1. rhombohedral LiFe<sub>2</sub>IO<sub>6</sub> (R3): DFT-HSE06 lowest ω<sub>opt</sub>(Γ) (< 0 if imaginary) 51.30 cm⁻¹
2. Co5Pt (Cmmm): DFT-PBEsol E<sub>f</sub> 0.0 eV atom⁻¹
3. monoclinic Ta<sub>4</sub>CO (C2/m): DFT-r2SCAN atomic volume 14 Å3/atom
4. orthorhombic YLuCo<sub>2</sub>C<sub>2</sub> (Fmmm): DFT-PBEsol K<sub>0</sub> 155 GPa